First-principles data

[DFT-PBEsol] (101̄0)-oriented wurtzite zinc sulfide surface, slab thickness = 16.4 Å: VBM depth below vacuum = 5.97 eV [lab value: ZnS (phase not stated): ionisation energy = 7.5 eV (photothreshold)]
[DFT (r2SCAN)] CdSb (Pbca), (010) surface, 4.1 Å film: VBM depth below vacuum = 4.65 eV
[DFT (LDA)] YScN2 (C2/m), (010) surface, 8.3 Å film: VBM depth below vacuum = 2.81 eV
[DFT-PBE] ordered MoSeS₀.₅Te₀.₅, ultrathin sheet (remark: doubtful): VBM depth below vacuum = 4.95 eV
[PW91] NaHFCl (R3m), (11-20) surface, 6.1 Å film: VBM depth below vacuum = 6.65 eV
[HSE06+D3(BJ)] aluminum nitride (AlN), neutral N_Al center in a sheet, supercell size: 32 atoms (remark: doubtful: the k-mesh, or the interpolation on it, may be too coarse): VBM depth below vacuum = 2.95 eV
[SCAN] CsVBr3 (P63/mmc), (11-20) surface, 7.5 Å film (remark: not the ground state): VBM depth below vacuum = 3.86 eV
[DFT-PBEsol] (0001)-oriented ilmenite cadmium metastannate surface (R3̄), slab thickness = 5.0 Å: VBM depth below vacuum = 6.14 eV